r2SCAN+rVV10 run on amorphous HfO2 film surface with an areal OH density of 6.7/nm², H2O adsorbed on a full inhibitor layer of ethanol (bound by EtOH + OH* → C2H5O* + H2O; 5.9 per nm²), 1.19 nm² cell (remark: one patch of a glass that a learned potential made; the reference surface relaxed to a lower form) finished: shift in the slab cell's dipole moment caused by adsorption (positive end towards vacuum counted as positive) = -0.03 e Å, adsorption-energy ZPE correction = 0.11 eV, harmonic adsorption entropy at 250 °C and 1 bar = -154 J/(mol K)
r2SCAN+rVV10 run on amorphous SiO2 with 4.1 OH per nm², H2 adsorbed on a full inhibitor layer of hexamethyldisilazane (bound by SiMe3(NHSiMe3) + H* → SiC3H9* + SiC3H11N; 2.8 per nm²), 1.45 nm² cell (remark: one patch of a glass that a learned potential made; the slab has a lower form) finished: shift in the slab cell's dipole moment caused by adsorption (positive end towards vacuum counted as positive) = 0.00 e Å, adsorption-energy ZPE correction = 0.02 eV, harmonic adsorption entropy at 250 °C and 1 bar = -43 J/(mol K)
r2SCAN+rVV10 run on bare Cu(111) surface, bis(cyclopentadienyl)ruthenium adsorbed, 0.88 nm² cell finished: shift in the slab cell's dipole moment caused by adsorption (positive end towards vacuum counted as positive) = 0.49 e Å, work-function shift on adsorption = -1.00 eV, adsorption-energy ZPE correction = 0.00 eV, harmonic adsorption entropy at 250 °C and 1 bar = -151 J/(mol K)
r2SCAN+rVV10 run on bare W(110) surface, trichloro(cyclopentadienyl)hafnium adsorbed, 1.13 nm² cell (remark: the adsorbed molecule has a nearly broken bond) finished: shift in the slab cell's dipole moment caused by adsorption (positive end towards vacuum counted as positive) = 0.58 e Å, work-function shift on adsorption = -0.94 eV, adsorption-energy ZPE correction = 0.00 eV, harmonic adsorption entropy at 250 °C and 1 bar = -199 J/(mol K)
r2SCAN+rVV10 run on amorphous Al2O3 film surface with an areal OH density of 7.2/nm², imidazole adsorbed, 1.11 nm² cell (remark: one patch of a glass that a learned potential made; the slab has a lower form) finished: shift in the slab cell's dipole moment caused by adsorption (positive end towards vacuum counted as positive) = 0.79 e Å, adsorption-energy ZPE correction = 0.07 eV, harmonic adsorption entropy at 250 °C and 1 bar = -173 J/(mol K)
r2SCAN+rVV10 run on AlN(0001), with NH2 on three in four of the top Al atoms and NH3 on the rest, carrying the product of N-H* + MoCl5 → N-MoCl4* + HCl, H2 adsorbed, 1.00 nm² cell (remark: the polar slab has an unscreened field; the precursor's own reaction is doubtful) finished: shift in the slab cell's dipole moment caused by adsorption (positive end towards vacuum counted as positive) = -0.02 e Å, adsorption-energy ZPE correction = 0.04 eV, harmonic adsorption entropy at 250 °C and 1 bar = -59 J/(mol K)
r2SCAN+rVV10 run on bare Mo(110) surface, diethylzinc adsorbed, 1.12 nm² cell finished: shift in the slab cell's dipole moment caused by adsorption (positive end towards vacuum counted as positive) = 0.31 e Å, work-function shift on adsorption = -0.52 eV, adsorption-energy ZPE correction = -0.05 eV, harmonic adsorption entropy at 250 °C and 1 bar = -173 J/(mol K)
r2SCAN+rVV10 run on amorphous WO3 with 4.1 OH per nm² (a model of tungsten's native oxide), tricarbonyl(2,3-dimethylbutadiene)ruthenium adsorbed, 1.46 nm² cell (remark: one patch of a glass that a learned potential made) finished: shift in the slab cell's dipole moment caused by adsorption (positive end towards vacuum counted as positive) = 0.37 e Å, adsorption-energy ZPE correction = 0.02 eV, harmonic adsorption entropy at 250 °C and 1 bar = -198 J/(mol K)
r2SCAN+rVV10 run on OH/NH-covered β-Si3N4(0001), with 6.0 OH nm⁻² and 6.0 NH nm⁻², pyridine adsorbed, 1.50 nm² cell (remark: the slab has a lower form) finished: shift in the slab cell's dipole moment caused by adsorption (positive end towards vacuum counted as positive) = 0.71 e Å, adsorption-energy ZPE correction = 0.02 eV, harmonic adsorption entropy at 250 °C and 1 bar = -157 J/(mol K)
r2SCAN+rVV10 run on amorphous Ta2O5 film surface with an areal OH density of 4.7/nm², bis(acetylacetonato)dicarbonylruthenium adsorbed, 1.27 nm² cell (remark: crowded by its periodic images; one patch of a glass that a learned potential made; the slab has a lower form) finished: shift in the slab cell's dipole moment caused by adsorption (positive end towards vacuum counted as positive) = -0.10 e Å, adsorption-energy ZPE correction = 0.08 eV, harmonic adsorption entropy at 250 °C and 1 bar = -257 J/(mol K)
r2SCAN+rVV10 run on amorphous TiO2 with 4.1 OH per nm², H2O adsorbed on a full inhibitor layer of ethanol (bound by EtOH + OH* → C2H5O* + H2O; 4.1 per nm²), 1.46 nm² cell (remark: one patch of a glass that a learned potential made) finished: shift in the slab cell's dipole moment caused by adsorption (positive end towards vacuum counted as positive) = 0.05 e Å, adsorption-energy ZPE correction = 0.11 eV, harmonic adsorption entropy at 250 °C and 1 bar = -156 J/(mol K)
r2SCAN+rVV10 run on bare Ge(100), with buckled dimers (p(2×2)), Ge2H6 adsorbed, 1.28 nm² cell finished: shift in the slab cell's dipole moment caused by adsorption (positive end towards vacuum counted as positive) = 0.30 e Å, adsorption-energy ZPE correction = 0.00 eV, harmonic adsorption entropy at 250 °C and 1 bar = -152 J/(mol K)